Simulation summary

With GGA-PBEsol, we obtain for the (10-10) face of Al3In2RhY3 (space group P-62m, hexagonal) (6.2 Å thick) (remark: doubtful) a density of states within about 0.2 eV of the Fermi level of 1.005 states/eV per atom. Calculations on the (10-11) face of hcp elemental ruthenium (8.2 Å thick) with r²SCAN yield a density of states within about 0.2 eV of the Fermi level of 1.090 states/eV per atom.